DFT results

Y4CS3 [I4/mmm], (100) surface, 13.4 Å film
functional: DFT-LDA
remark: doubtful: it includes the strain energy of another functional's geometry
E_surf: 0.92 J m-2

Al3Pd4Hf [R-3m, rhombohedral]
functional: r²SCAN
density of electronic states g(E) within roughly 0.2 eV on either side of the Fermi level: 0.442 states/eV per atom